At the r²SCAN level, Cu3ScS3 [R-3, rhombohedral] shows a dE_g/dP of -5.3 meV/GPa, a calculated volumetric deformation potential of the energy gap of 0.47 eV, a calculated rate of change of the minimum vertical gap with the natural logarithm of volume of -0.12 eV and a bulk modulus B of 89.3 GPa.
According to r²SCAN, Pd8SbP2 [C2/m, monoclinic] has a bandwidth of hyperbolic dispersion of 0.00 eV and a ⟨ε_2^inter⟩ (800–2500 nm) of 36.
At the r²SCAN+rVV10 level, Ba6PSe2Cl3 [C2/m] shows a density of electronic states at ε_F of 0.34 per eV per atom.
According to r²SCAN+rVV10, RbTcCl6 [R-3m, rhombohedral] has an absolute value of the nuclear quadrupole coupling constant of technetium of 16.2 MHz, a highest nuclear quadrupole resonance frequency of technetium of 2.70 MHz, a Cl-site V_zz of 13.6 ×10²¹ V/m², an asymmetry parameter η of the Cl EFG tensor of 0.34, an absolute value of the nuclear quadrupole coupling constant of chlorine of 26.8 MHz and a highest nuclear quadrupole resonance frequency of chlorine of 13.6 MHz.